DFT results

## Sr2AcYO4I2 (space group Amm2)
MACE-MPA-0+D3(BJ) (machine-learned potential) results
remark: doubtful: the cell and its end members may not have kept one structure
enthalpy of mixing ΔH_mix from the I4mm end members SrAcO2I and SrYO2I: 6.595 meV atom⁻¹